We ran rVV10 on Ga$_2$Cu$_2$S$_3$Se (R3m, No. 160) and found that its formation energy is -0.4 eV per atom.